DFT results

compound & case & functional & remark & total spin population on the Al atoms [electrons] & total spin population on the C atoms [electrons] & total spin population on the Ge atoms [electrons] & total spin population on the N atoms [electrons] \\
\hline
2H-aluminum nitride & Ge substituting for Al adjacent to C substituting for N, Q = -1, S = 1/2, point group ~Cs & r2SCAN on HSE06 geometries & this charge is never the stable one & 0.17 & 0.00 & 0.28 & 0.54 \\